H₂SO₄-aided aqueous reaction of water with the SiO₂ model cluster Si(OH)₃-OSiH₃ that breaks the Si–O bond, 3 extra explicit H2O, [preassociated etchant] = 1 M, associative mechanism | ωB97M-V/C-PCM//B3LYP-D4 (remark: this method missed its lab check; in ωB97M-V/SMD it lies below a neighboring minimum, so is no barrier from that side) | Gibbs energy of the second transition state relative to the separated reactants (H transfer, 25 °C): 67.8 kJ/mol | Gibbs energy of the third transition state relative to the separated reactants (Si-O breaks, 25 °C): 69.5 kJ/mol
the aqueous cleavage of the Ga-O bond of Ga(OH)2(H2O)-OGa(OH)2(H2O) (a cluster model of Ga2O3) by oxalic acid, 3 further explicit waters, etchant at 1 mol/L, a path on which the metal first binds the new group | LC-ωPBE-D3(BJ)/SMD//B3LYP-D4 (remark: this method missed its lab check; no saddle was found, so a constrained structure stands in for it; includes the metal's uptake of water; the metal may hold too few waters; forms with a further bridge, which can be much lower, were left out) | Gibbs energy of the second transition state relative to the separated reactants (Ga-O forms, 25 °C): -0.4 kJ/mol
B–O bond scission by H₃PO₄(aq) in the BF₂-OSi(OH)₃ cluster model of borosilicate glass, microsolvated by 3 extra waters, 1 mol/L etchant, associative route | PBE0-D3(BJ)/SMD//B3LYP-D4 (remark: this method missed its lab check; in ωB97M-V/SMD it lies below a neighboring minimum, so is no barrier from that side) | Gibbs energy of the second transition state relative to the separated reactants (2 H transfers, 25 °C): -19.8 kJ/mol
OH⁻-mediated Ge–Si bond scission in the SiGe model cluster GeHF₂-SiH₃ in water, microsolvated by 3 extra waters, 1 mol/L etchant, associative route | LC-ωPBE-D3(BJ)/SMD//B3LYP-D4 (remark: this method missed its lab check; no saddle was found, so a constrained structure stands in for it) | Gibbs energy of the second transition state relative to the separated reactants (Ge-Si breaks, 25 °C): 98.7 kJ/mol
OH⁻-mediated Ge–S bond scission in the GeS₂ model cluster GeH₂(OH)-SGeH₃ in water, microsolvated by 3 extra waters, 1 mol/L etchant, associative route | ωB97M-V/C-PCM//B3LYP-D4 (remark: this method missed its lab check; no saddle was found, so a constrained structure stands in for it) | Gibbs energy of the second transition state relative to the separated reactants (Ge-S breaks, 25 °C): 13.7 kJ/mol
oxidation of the Ge–Si bond in Ge(OSiH₃)(SiH₃)₂-SiH₃ (a cluster model of native-oxide-covered SiGe) by aqueous H₂O₂, explicit solvation by 3 extra waters, 1 molar etchant, oxidation in more than one elementary step | r2SCAN-D4/SMD//B3LYP-D4 (remark: this method missed its lab check; no saddle was found, so a constrained structure stands in for it) | Gibbs energy of the second transition state relative to the separated reactants (Ge-Si breaks, 25 °C): 75.6 kJ/mol
the aqueous cleavage of the Si-N bond of Si(CH3)(NH2)2-NHSiH3 (a cluster model of SiCN) by acid hydrolysis with H3O⁺, 3 further explicit waters, etchant at 1 mol/L, associative path | r2SCAN-D4/SMD//B3LYP-D4 (remark: this method missed its lab check; in ωB97M-V/SMD it lies below a neighboring minimum, so is no barrier from that side) | Gibbs energy of the second transition state relative to the separated reactants (H transfer, 25 °C): -17.6 kJ/mol
hydrolytic Ge–O scission in aqueous acid (H₃O⁺) of the Ge(OH)₃-OSiH₃ cluster representing the oxide of SiGe, microsolvated by 3 extra waters, 1 mol/L etchant, associative route | PBE0-D3(BJ)/SMD//B3LYP-D4 (remark: this method missed its lab check; in ωB97M-V/SMD it lies below a neighboring minimum, so is no barrier from that side; probably too high, as the hydronium must stay beside the bond) | Gibbs energy of the second transition state relative to the separated reactants (H transfer, 25 °C): 53.4 kJ/mol
the aqueous cleavage of the Si-Ge bond of SiH3-GeH3 (a cluster model of SiGe) by HF2⁻, 3 further explicit waters, etchant at 1 mol/L, associative path | PBE0-D3(BJ)/SMD//B3LYP-D4 (remark: this method missed its lab check; no saddle was found, so a constrained structure stands in for it) | Gibbs energy of the second transition state relative to the separated reactants (Si-Ge breaks, 25 °C): 77.7 kJ/mol
the aqueous oxidation of the Si-Si bond of SiF3-SiH3 (a cluster model of silicon) by H2O2, 3 further explicit waters, etchant at 1 mol/L, multistep oxidation | DLPNO-CCSD(T)/CBS//B3LYP-D4 plus ωB97M-V/SMD solvation (remark: this method missed its lab check; in ωB97M-V/SMD it lies below a neighboring minimum, so is no barrier from that side) | Gibbs energy of the second transition state relative to the separated reactants (H transfer, 25 °C): 43.0 kJ/mol
V–O bond cleavage in VO(OH)₂-OVO(OH)₂ (a cluster model of V₂O₅) by H₂O₂ in aqueous solution with the reagent's O–O bond left intact, 3 extra explicit H2O, [etchant] = 1 M, incoming ligand coordinates to the metal first | r2SCAN-D4/SMD//B3LYP-D4 (remark: this method missed its lab check; in ωB97M-V/SMD it lies below a neighboring minimum, so is no barrier from that side; includes the metal's uptake of water; the metal may hold too few waters; forms with a further bridge, which can be much lower, were left out) | Gibbs energy of the second transition state relative to the separated reactants (H transfer, 25 °C): 19.0 kJ/mol
the aqueous cleavage of the Si-N bond of Si(OH)2F-NHSiH3 (a cluster model of silicon nitride) by water, 3 further explicit waters, in pure water, associative path | LC-ωPBE-D3(BJ)/SMD//B3LYP-D4 (remark: this method missed its lab check; in ωB97M-V/SMD it lies below a neighboring minimum, so is no barrier from that side) | Gibbs energy of the second transition state relative to the separated reactants (H transfer, 25 °C): 42.8 kJ/mol
aqueous cleavage of the Si-N bond of SiF3-NHSiH3 (a cluster model of silicon nitride) by acetic acid, microsolvated by 3 extra waters, 1 mol/L etchant, associative route | PBE0-D3(BJ)/SMD//B3LYP-D4 (remark: this method missed its lab check; in ωB97M-V/SMD it lies below a neighboring minimum, so is no barrier from that side) | Gibbs energy of the second transition state relative to the separated reactants (H transfer, 25 °C): 11.3 kJ/mol | Gibbs energy of the third transition state relative to the separated reactants (H transfer, 25 °C): 12.2 kJ/mol
Ge-H scission by F⁻(aq) (SiGe model cluster: Ge(SiH₃)(OH)₂-H), microsolvated by 3 extra waters, 1 mol/L etchant, associative route | DLPNO-CCSD(T)/CBS//B3LYP-D4 plus ωB97M-V/SMD solvation (remark: this method missed its lab check; no saddle was found, so a constrained structure stands in for it; in ωB97M-V/SMD it lies below a neighboring minimum, so is no barrier from that side) | Gibbs energy of the second transition state relative to the separated reactants (Ge-H breaks, 25 °C): 140.7 kJ/mol
Ga–As bond oxidation in Ga(OH)₂(H₂O)-AsH₂ (GaAs cluster model) by aqueous H₂O₂, 1 further explicit water, etchant at 1 mol/L, multistep oxidation | PBE0-D3(BJ)/SMD//B3LYP-D4 (remark: this method missed its lab check; no saddle was found, so a constrained structure stands in for it; includes the metal's uptake of water; the metal may hold too few waters) | Gibbs energy of the second transition state relative to the separated reactants (Ga-As breaks, 25 °C): -214.4 kJ/mol
the aqueous cleavage of the Si-C bond of Si(OH)3-CH3 (a cluster model of a low-k organosilicate) by acid hydrolysis with H3O⁺, 3 further explicit waters, etchant at 1 mol/L, dissociative path | DLPNO-CCSD(T)/CBS//B3LYP-D4 plus ωB97M-V/SMD solvation (remark: this method missed its lab check; no saddle was found, so a constrained structure stands in for it; probably too high, as the hydronium must stay beside the bond) | Gibbs energy of the second transition state relative to the separated reactants (Si-O forms, 25 °C): 149.3 kJ/mol